Computed values

| Compound | Symmetry | Method | Result |
|---|---|---|---|
| La5Ge2Se2 | Cmce | r²SCAN+rVV10 | minimum Ge–Ge interatomic distance 2.93 angstrom; shortest La–Se bond length 3.05 angstrom; shortest La–Ge bond length 3.13 angstrom |
| Mg₂Rh₂Zr | Cmmm | r²SCAN | small-sphere absorption in water over the 400–700 nm range 20 μm²/μm³; small-sphere absorption in water over the 700–1350 nm range 4.7 μm²/μm³ |
| Nb13W3 | Amm2 | r²SCAN | mean Bader charge on niobium atoms 0.18 e; mean Bader charge on tungsten atoms -0.77 e |
| Pd₂₀Si₆U₃ | Fm-3m | r²SCAN | shortest Pd–Si bond length 2.42 angstrom; shortest U–Pd bond length 2.86 angstrom |
| AsCu₂K₄Sb | Amm2 | r²SCAN+rVV10 | atomic volume 30 Å³/atom |
| C₁₂H₁₁N₃O₅ | P2₁ | r²SCAN+rVV10 | C44 6.3 GPa; C55 10.0 GPa; C66 16.9 GPa; C15 -8.5 GPa; C25 0.1 GPa; C35 -7.0 GPa |
| dysprosium sesquiselenide | Pnma | r²SCAN | mean Bader charge on dysprosium atoms 1.88 e; mean Bader charge on selenium atoms -1.25 e |
| O₁₂S₃V | P-1 | HSE | calculated Eg^dir 0.83 eV |
| BiCuYb | P6₃mc | r²SCAN | electron occupation of the 5d subshell per ytterbium atom 1.9; electron occupation of the 4f subshell per ytterbium atom 13.8; mean energy of the filled ytterbium 4f states measured from the Fermi level -0.36 eV; electron occupation of the 3d subshell per copper atom 9.8; mean energy of the filled copper 3d states measured from the Fermi level -3.54 eV; electron occupation of the 6s subshell per bismuth atom 1.5 |
| Cl₅LiTl₂V | Cmc2₁ | r²SCAN+U+rVV10 | modulus of the vanadium nuclear quadrupole coupling e²Qq/h 1.79 MHz; V NQR frequency ν_NQR (highest line) 0.364 MHz |
| BaS₃Te | Pnma | r²SCAN+rVV10 shifted to the HSE06 gap | photon energy at which the direct absorption coefficient reaches 1 μm⁻¹ 3.02 eV; calculated blueshift of the absorption onset from the bandgap 0.34 eV; photon energy at which the direct absorption coefficient reaches 10 μm⁻¹ 3.20 eV; α_dir(589 nm) 0.00 per μm; theoretical maximum power conversion efficiency of a 0.5 μm thick solar cell from direct absorption 3.9 % |
| Al₅Ru₆Sc | Immm | r²SCAN | electron occupation of the 3d subshell per scandium atom 1.8; mean energy of the filled scandium 3d states measured from the Fermi level -2.20 eV; electron occupation of the 4d subshell per ruthenium atom 7.6; mean energy of the filled ruthenium 4d states measured from the Fermi level -2.01 eV; electron occupation of the 3p subshell per aluminum atom 2.0; mean energy of the filled aluminum 3p states measured from the Fermi level -3.37 eV |
| HfNb₃Ta₄ | P4/mmm | r²SCAN | formation energy from the elements 0.1 eV/atom |
| C₁₂H₁₂AgK₅N₂O₂₂S₄ | P-1 | r²SCAN+rVV10 | mean Bader charge on sulfur atoms 3.39 e |
| AlCaNi | Pbcm | r²SCAN | mean Bader charge on calcium atoms 1.28 e; mean Bader charge on nickel atoms -2.17 e; mean Bader charge on aluminum atoms 0.88 e |
| ClOPaS | R3m | r²SCAN+rVV10 | splitting of the top two valence bands 0.00 eV |